Task: estimate the HSE06 result for Cs$_{2}$MgH$_{4}$ [No. 62].
Answer: calculated direct band gap 4.87 eV and calculated band gap including spin-orbit coupling 4.86 eV

Task: estimate the HSE06 result for RbAcW$_{2}$O$_{8}$ [No. 12].
Answer: calculated direct band gap 5.30 eV, calculated band gap including spin-orbit coupling 5.21 eV and calculated min. direct gap (incl. SOC) 5.21 eV

Q: What does HSE06 give for BaAg$_{2}$SiTe$_{2}$S$_{2}$ [No. 42]?
A: The calculated direct band gap is 1.76 eV, the calculated band gap including spin-orbit coupling is 1.72 eV and the calculated min. direct gap (incl. SOC) is 1.74 eV.

Q: What does r2SCAN+U give for Na$_{2}$InCrO$_{4}$ [No. 10]?
A: The calculated direct band gap is 3.14 eV.

Q: What does GW (G0W0@r2SCAN) give for ordered ZnTe$_{0.5}$Se$_{0.5}$ [No. 122]?
A: The calculated direct band gap is 2.57 eV, the quasiparticle weight at the valence band maximum is 0.78, the quasiparticle residue at the bottom of the conduction band is 0.80, the calculated band gap including spin-orbit coupling is 2.39 eV and the calculated min. direct gap (incl. SOC) is 2.39 eV.
In experiments on ZnTe0.5Se0.5 (alloy, F-43m), the band gap is 2.12 eV.

Q: What does HSE06 give for TlNiVBr$_{6}$ [No. 5]?
A: The calculated direct band gap is 2.21 eV and the calculated band gap including spin-orbit coupling is 2.11 eV.

Task: estimate the r2SCAN+rVV10 result for RbCuGa2Cl8 [P-3].
Answer: calculated direct band gap 2.10 eV

Task: estimate the HSE06 result for TlCoCl4 [P-1].
Answer: calculated direct band gap 1.85 eV and calculated band gap including spin-orbit coupling 1.81 eV